Calculated properties

Task: estimate the r2SCAN+rVV10 result for an M-phase (P21/c) HfO2 (-101) film with 8 layers of metal ions and vacuum on both sides (bare) (remark: not checked against measurements).
Answer: γ_surf (mean of both faces) 1.85 J/m^2, energy measured from that of the bulk P21/c monoclinic structure 500.7 meV per cation and magnitude of the vacuum-level step across the film 0.01 eV

Q: What does LDA on r2SCAN+rVV10 geometries give for a free-standing (011) film of 8 cation layers cut from monoclinic (P21/c) ZrO2 (with 1 × (3 O replaced by 2 N) on each face per 38 Å² cell) (remark: not checked against measurements)?
A: The γ_surf (mean of both faces, relative to the crystal and free NH3 and H2O at 0 K) is 3.78 J/m^2, the energy measured from bulk monoclinic (P21/c) and reservoirs of free NH3 and H2O at 0 K is 1119.6 meV per cation, the energy to replace 3 O of the bare film with 2 N, using NH3 and producing H2O (negative if favored) is 4.957 eV and the magnitude of the vacuum-level step across the film is 0.00 eV.

Task: estimate the LDA on r2SCAN+rVV10 geometries result for a free-standing (100) film of 6 cation layers cut from polar orthorhombic (Pca21) Hf0.5Zr0.5O2 (polar axis c, Hf and Zr in alternate planes, with 2 × (O replaced by NH) on each face per 26 Å² cell) (remark: not checked against measurements).
Answer: γ_surf (mean of both faces, relative to the crystal and free NH3 and H2O at 0 K) 3.01 J/m^2, energy measured from bulk monoclinic (P21/c) and reservoirs of free NH3 and H2O at 0 K 841.9 meV per cation, relative energy of the parent bulk polymorph, referenced to bulk monoclinic P21/c 43.3 meV per cation and E_sub per O replaced by NH (referenced to the clean slab, NH3 consumed, H2O formed, negative if favored) 0.946 eV